First-principles data

At the DFT-HSE06 level, I_Se (site 2 of 2) in Pb6SSe2Te3 in P3m1, no. 156 (1 of 8 replaced) (remark: doubtful: it includes the strain energy of another functional's geometry) shows a ΔE_sub of 0.79 eV.
According to r2SCAN+SOC, Ru_Mo in MoP in P-6m2, no. 187 (1 of 27 replaced) (remark: doubtful) has a ΔE_sub of 0.85 eV.